First-principles data

DFT-r2SCAN run on RhSi (space group P213), free-standing [110] NW (diameter 0.44 nm), 8 atoms per repeat, as Rh4Si4 (remark: partly reconstructed from the ideal cut; magnetic here, unlike the bulk, perhaps spuriously) finished: mean relative bond-length change Δd/d_0 on relaxing the ideal bulk-truncated structure = 0.7 %
DFT-PBEsol run on Co (space group Fm-3m), free-standing [110] NW (diameter 1.27 nm), 30 atoms per repeat finished: mean relative bond-length change Δd/d_0 on relaxing the ideal bulk-truncated structure = -1.0 %, maximum internuclear distance across the wire = 12.0 Å
DFT-r2SCAN run on Ta2N (space group P-3m1), free-standing [0001] NW (diameter 0.79 nm), 18 atoms per repeat, as Ta12N6 (remark: magnetic here, unlike the bulk, perhaps spuriously) finished: mean relative bond-length change Δd/d_0 on relaxing the ideal bulk-truncated structure = -3.2 %, maximum internuclear distance across the wire = 6.6 Å
DFT-r2SCAN run on TaSi2 (space group P6222), free-standing [0001] NW (diameter 0.65 nm), 15 atoms per repeat, as Ta5Si10 (remark: partly reconstructed from the ideal cut) finished: mean relative bond-length change Δd/d_0 on relaxing the ideal bulk-truncated structure = 5.7 %, maximum internuclear distance across the wire = 5.9 Å